Simulation summary

Q: What does optB88-vdW//r2SCAN+rVV10 give for the reaction Mo(CO)6 → Mo(CO)5* + CO* at a full inhibitor layer of ethanol (bound by EtOH → C2H5O* + ½ H2; 6.7 per nm²) on clean TiN (100) facet (surface cell area 1.78 nm²) (remark: not checked against measurements)?
A: The ΔE$_r$ for forming the adsorbed products from the non-interacting reactants is 0.37 eV.

Q: What does RPBE//r2SCAN+rVV10 give for the reaction C3H4F3S* → C3H4F3* + S* at a full inhibitor layer of CF3C2H4SH (bound by CF3C2H4SH → C3H4SF3* + ½ H2; 6.1 per nm²) on clean Cu(111) (surface cell area 1.48 nm²) (remark: r2SCAN+rVV10 missed its lab check on layers' densities and losses; the products may lie far above their lowest places)?
A: The reaction energy ΔE, products in the adsorbed state is 1.43 eV.

Task: estimate the r2SCAN+rVV10 result for the reaction Mo(CO)6 → Mo(CO)5* + CO on α-cristobalite SiO2(101) with 4.9 OCH3 per nm² (1.63 nm² cell) (remark: not checked against measurements).
Answer: ΔE$_r$ for forming the adsorbed products from the non-interacting reactants 0.56 eV, reaction energy from the separated reactants to the separated products 0.66 eV and by-product desorption energy 0.11 eV

Q: What does HSE06-D3(BJ)//r2SCAN+rVV10 give for the reaction MoCl5 → MoCl4* + Cl* (opening one of the surface's Si-Ge bonds) on Si$_{0.5}$Ge$_{0.5}$(100)-(2×1):H (1 H per dimer atom) (surface cell area 1.22 nm²) (remark: not checked against measurements; one random arrangement of the alloy; other bonds change too)?
A: The E(adsorbed products) − E(separated reactants), with the surface annealed is -1.76 eV.

Task: estimate the r2SCAN+rVV10 result for the reaction C6H9* + H2 → BuCCH + H* at a full inhibitor layer of 1-hexyne (bound by BuCCH → C6H9* + ½ H2; 6.3 per nm²) on clean Ru(0001) (surface cell area 1.57 nm²) (remark: this method missed its lab check on layers' densities and losses).
Answer: ΔE$_r$ for forming the adsorbed products from the non-interacting reactants -0.36 eV, reaction energy from the separated reactants to the separated products 1.53 eV and by-product desorption energy 1.89 eV

Task: estimate the r2SCAN+rVV10 result for the reaction Ru(chd)(CO)3 → C9H7O3Ru* + H* (by C-H scission; Ru(chd)(CO)3 = tricarbonyl(1,3-cyclohexadiene)ruthenium) on clean Co(0001) (surface cell area 0.84 nm²) (remark: not checked against measurements).
Answer: ΔE$_r$ for forming the adsorbed products from the non-interacting reactants -2.66 eV

Task: estimate the HSE06-D3(BJ)//r2SCAN+rVV10 result for the reaction Mo(C6H6)(C6H6·H)* + H2 → MoH(C6H6)* + C6H6·H2 on amorphous Ta2O5 with 4.7 OH per nm², carrying the product of O-H* + Mo(C6H6)2 → O-Mo(C6H6)(C6H6·H)* (1.27 nm² cell) (remark: not checked against measurements; one patch of a glass that a learned potential made; the slab has a lower form).
Answer: ΔE$_r$ for forming the adsorbed products from the non-interacting reactants -0.58 eV, reaction energy from the separated reactants to the separated products 1.57 eV, reaction energy including product desorption, relative to the separated reactants, with the surface annealed 1.21 eV and by-product desorption energy 2.15 eV

Task: estimate the ωB97M-V//r2SCAN+rVV10 result for the reaction [C4H9S]* + HfCpCl3 → Cl* + [C4H9S]Hf(C5H5)Cl2 (HfCpCl3 = trichloro(cyclopentadienyl)hafnium) at a full inhibitor layer of butanethiol (bound by BuSH + OH* → C4H9S* + H2O; 3.3 per nm²), less one molecule per cell, on amorphous HfO$_2$ with 6.7×10¹⁴ OH/cm² (surface cell area 1.19 nm²) (remark: not checked against measurements; one patch of a glass that a learned potential made).
Answer: reaction energy from the separated reactants to the separated products 0.60 eV

Q: What does optB88-vdW//r2SCAN+rVV10 give for the reaction C4H4N* + H2 → pyrrole + H* at a full inhibitor layer of pyrrole (bound by pyrrole → C4H4N* + ½ H2; 4.7 per nm²) on clean W(110) (surface cell area 1.48 nm²) (remark: r2SCAN+rVV10 missed its lab check on layers' densities and losses)?
A: The ΔE$_r$ for forming the adsorbed products from the non-interacting reactants is -0.97 eV, the reaction energy from the separated reactants to the separated products is 0.12 eV and the by-product desorption energy is 1.09 eV.

Task: estimate the HSE06-D3(BJ)//r2SCAN+rVV10 result for the reaction Ru(tmm)(CO)3 → C7H5O3Ru* + H* (by C-H scission, and then H2O leaves to the gas; Ru(tmm)(CO)3 = tricarbonyl(trimethylenemethane)ruthenium) at a full inhibitor layer of aniline (bound by aniline + OH* → C6H6N* + H2O; 3.6 per nm²), less one molecule per cell, on wurtzite CoO(0001) with 5.7 bridging OH per nm² (a model of native cobalt oxide) (surface cell area 1.40 nm²) (remark: not checked against measurements; other bonds change too).
Answer: ΔE$_r$ for forming the adsorbed products from the non-interacting reactants 0.37 eV and reaction energy from the separated reactants to the separated products 0.97 eV

Q: What does r2SCAN+rVV10 give for the reaction O-H* + Ru(cymene)(chd) → O-Ru(cymene)(chd·H)* (Ru(cymene)(chd) = (1,3-cyclohexadiene)(p-cymene)ruthenium) on amorphous MoO3 with 4.1 OH per nm² (a model of molybdenum's native oxide) (1.46 nm² cell) (remark: not checked against measurements; one patch of a glass that a learned potential made)?
A: The E(adsorbed products) − E(separated reactants), with the surface annealed is -1.26 eV.

Q: What does rev-vdW-DF2//r2SCAN+rVV10 give for the reaction MoF6 → MoF5* + F* (opening one of the surface's Si-N bonds) on β-Si3N4(0001) with 6.0 Si-H and 6.0 NH per nm² (1.50 nm² cell) (remark: not checked against measurements)?
A: The ΔE$_r$ for forming the adsorbed products from the non-interacting reactants is 0.28 eV.

Q: What does rev-vdW-DF2//r2SCAN+rVV10 give for the reaction Si-H* + HfCp(NMe2)3 → Si-Hf(NMe2)3* + CpH (HfCp(NMe2)3 = (cyclopentadienyl)tris(dimethylamido)hafnium) on Si(110):H with one Si–H bond per top-layer atom (surface cell area 1.25 nm²) (remark: not checked against measurements)?
A: The reaction energy from the separated reactants to the separated products is 0.70 eV.

Q: What does HSE06-D3(BJ)//r2SCAN+rVV10 give for the reaction [C2H3O2]* + MoCl5 → Cl* + [C2H3O2]MoCl4 at a full inhibitor layer of acetic acid (bound by AcOH + OH* → C2H3O2* + H2O; 3.4 per nm²), less one molecule per cell, on amorphous WO3 with 4.1 OH per nm² (a model of tungsten's native oxide) (1.46 nm² cell) (remark: not checked against measurements; one patch of a glass that a learned potential made)?
A: The ΔE$_r$ for forming the adsorbed products from the non-interacting reactants is -0.70 eV and the reaction energy from the separated reactants to the separated products is -0.01 eV.

Q: What does optB88-vdW//r2SCAN+rVV10 give for the reaction Ru(EtCp)(dmpd) → C14H19Ru* + H* (by C-H scission, with the H going to the surface's N; Ru(EtCp)(dmpd) = (2,4-dimethylpentadienyl)(ethylcyclopentadienyl)ruthenium) on distorted cubic TaN(100), bare (surface cell area 1.54 nm²) (remark: not checked against measurements; a structure isn't fully relaxed; its electronic state is in doubt; the ideal slab's distortion is peculiar to this cell)?
A: The E(adsorbed products) − E(separated reactants), with the surface annealed is -2.14 eV.

Task: estimate the rev-vdW-DF2//r2SCAN+rVV10 result for the reaction [C5H7O2]* + Zr(NMe2)4 → NMe2* + [C5H7O2]Zr(NMe2)3* (Zr(NMe2)4 = tetrakis(dimethylamido)zirconium) at a full inhibitor layer of acetylacetone (enol) (bound by Hacac + OH* → C5H7O2* + H2O; 3.0 per nm²) on hydroxylated monoclinic ZrO$_2$ ($\bar{1}$11) surface with a bridging OH density of 4.5 nm⁻² (surface cell area 1.33 nm²) (remark: not checked against measurements; other bonds change too).
Answer: ΔE$_r$ for forming the adsorbed products from the non-interacting reactants 1.79 eV